{"formula": "MnPS3", "sg": "C2/m", "xc": "r2SCAN+rVV10", "atomic volume [Å^3/atom]": 20.4}
{"formula": "Nd3S2Br5", "sg": "Pnma", "xc": "r2SCAN+rVV10", "remark": "without LO-TO splitting", "highest-frequency Γ mode without LO–TO splitting [cm-1]": 312}
{"formula": "AgIrTeO6", "sg": "P-31c", "xc": "HSE06", "ion-clamped dielectric constant": 8.57, "n": 2.93, "birefringence Δn": 0.430, "normal-incidence reflectance below the band gap": 0.241, "αel [Å³ per formula unit]": 19.8}
{"formula": "HgGa2Se2", "sg": "R-3m", "case": "electrons", "xc": "r2SCAN with spin–orbit coupling", "thermopower S with 1e+18 carriers/cm³ at 600 K [μV K⁻¹]": -563, "thermopower S with 1e+19 carriers/cm³ at 600 K [μV K⁻¹]": -366, "thermopower S with 1e+20 carriers/cm³ at 600 K [μV K⁻¹]": -184, "thermopower S with 1e+21 carriers/cm³ at 600 K [μV K⁻¹]": -73}
{"formula": "Ag6TaVS8", "sg": "P-4m2", "xc": "r2SCAN with spin–orbit coupling", "remark": "The undoped crystal's own electrons and holes change the coefficient by 10 μV/K or more up to 10¹⁸ per cm³ at 900 K, and the second set's often at heavier doping and lower temperature too. Those values hang on the gap, and on giving electrons and holes the same relaxation time. r2SCAN usually makes a gap too narrow. HSE06 gives these bands a gap of 1.84 eV", "Sa (undoped, 600 K) [μV K⁻¹]": 875, "Sa (undoped, 900 K) [μV K⁻¹]": 628, "Seebeck coefficient along c at zero doping and T = 600 K [μV K⁻¹]": 494, "Seebeck coefficient along c at zero doping and T = 900 K [μV K⁻¹]": 434}
{"formula": "Hg2Cd2ZnSe5", "sg": "I-4m2", "xc": "r2SCAN with spin–orbit coupling", "remark": "The undoped crystal's own electrons and holes change the coefficient by 10 μV/K or more up to 10¹⁹ per cm³ at 600 K and up to 10²⁰ at 900 K, and the second set's often at heavier doping and lower temperature too. Those values, of which some even have their sign reversed, hang on the gap, and on giving electrons and holes the same relaxation time. r2SCAN usually makes a gap too narrow. HSE06 gives these bands a gap of 0.68 eV", "intrinsic carrier conc. (T = 300 K) [per cm³]": 1.8e+16, "intrinsic carrier conc. (T = 600 K) [per cm³]": 6.7e+17, "intrinsic carrier conc. (T = 900 K) [per cm³]": 3.1e+18}
{"formula": "Au2HfTe3", "sg": "C2/m", "case": "holes", "xc": "HSE06 with spin–orbit coupling", "thermopower S with 1e+18 carriers/cm³ at 300 K [μV K⁻¹]": 493, "thermopower S with 1e+19 carriers/cm³ at 300 K [μV K⁻¹]": 303, "thermopower S with 1e+20 carriers/cm³ at 300 K [μV K⁻¹]": 143, "thermopower S with 1e+21 carriers/cm³ at 300 K [μV K⁻¹]": 41}
{"formula": "CrPdPt2", "sg": "P4/mmm", "xc": "PBEsol", "plasma energy ħω_p per spin [eV]": 3.6, "N(EF) per spin [per eV per atom]": 0.61, "λep in each spin channel": 0.36, "transport electron-phonon coupling constant for each spin channel": 0.40}
{"formula": "Mg14NiCoO16", "sg": "Pmmm", "case": "T = 300 K", "xc": "r2SCAN+U", "median heat-carrier MFP [nm]": 220, "median group speed of heat-conducting phonon modes [km s⁻¹]": 5.7, "median relaxation time of heat-carrying phonons [ps]": 40}
{"formula": "kermesite (Sb2OS2)", "sg": "P-1", "xc": "HSE06 with spin–orbit coupling", "intrinsic carrier conc. (T = 900 K) [per cm³]": 1.3e+15}
{"formula": "SnGe2Si", "sg": "I-42d", "xc": "r2SCAN", "upper limit of the phonon spectrum [cm-1]": 392, "mean phonon frequency [cm-1]": 206, "Debye temperature from the mean lattice vibrational frequency [K]": 395, "largest gap in the vibrational density of states (VDOS) [cm-1]": 114, "zero-point vibrational energy (ZPVE) [meV per atom]": 38.3, "constant-volume specific heat (Cv, 298 K) [J/(g K)]": 0.309}
{"formula": "Cs2KRh(CN)6", "sg": "P2_1/c", "xc": "r2SCAN", "ion-clamped dielectric constant": 2.36, "vibrational part of the static dielectric constant": 2.82, "n": 1.54, "birefringence Δn": 0.014, "normal-incidence reflectance below the band gap": 0.045, "αel [Å³ per formula unit]": 26.7}